DFT results

Calculations on dissociation of adsorbed CH3CHCH2 into CH3CCH2* and H* on Al-terminated NiAl(100) with rev-vdW-DF2 yield a r(C···H) of the scissile bond in the transition structure of 1.96 Å, a TS imaginary mode frequency with a frozen slab (absolute value) of 608 cm^-1, a q_Bader(ads) at the TS of -1.66 e and an E_ZPE(TS) − E_ZPE(IS) of -0.20 eV. With HSE06, we obtain for Ga on Al's site next to interstitial Cu in alpha-Al2O3 (R-3c) (charge 0, spin 1/2, about C3 symmetry, nucleus: Al with 6 O at 1.84 to 1.99 Å, 3.35 Å from the atom with the most spin, mean of 3 alike) (remark: this charge is never the stable one; the sign means little, as η is near 1) an aluminum-27 nuclear quadrupole coupling eQV_zz/h of -2.59 MHz and a η_EFG of 0.95. Calculations on the reaction of the SiGe model cluster Ge(SiH3)2(OH)-SiH3 with HF2⁻ and NH4⁺ in water that breaks the Ge–Si bond (microsolvated by 3 additional H2O, c(preassociated etchant) = 1 mol/L, direct path without an adduct) with ωB97M-V/C-PCM//B3LYP-D4 (remark: this method missed its lab check; in ωB97M-V/SMD it lies below a neighboring minimum, so is no barrier from that side) yield a relative Gibbs energy of TS2 (2 H transfers, 25 °C, separated reactants = 0) of 153.9 kJ mol⁻¹. With HSE06 on r2SCAN geometries, we obtain for an O atom (bonded to 3 Ga; 2.69 Å from the defect) at an O vacancy holding one H (charge +1; as H on metal; the missing O was bonded to 2 Ga; nearest metals Ga at 1.8 Å, Ga at 2.0 Å, Ga at 2.7 Å, In at 3.3 Å and In at 3.6 Å) in indium gallium oxide (amorphous, 1 In per 2 Ga) (remark: such values missed their lab check; a learned potential made the glass) a C_Q(¹⁷O) of 6.04 MHz.